{"compound": "wurtzite GaN", "space_group": "P6₃mc", "system": "B–vacancy complex (B(Ga)–Va(Ga)), charge 0, spin 3/2, about C1 symmetry, nucleus: Ga with 4 N at 1.93 to 1.99 Å, 1.99 Å from the atom with the most spin", "method": "hybrid DFT (HSE06)", "remark": "the isotropic part lacks core polarization", "isotropic ⁶⁹Ga hyperfine coupling a [MHz]": -32.4, "axial ⁶⁹Ga hyperfine coupling b (A∥ = a + 2b) [MHz]": -0.53}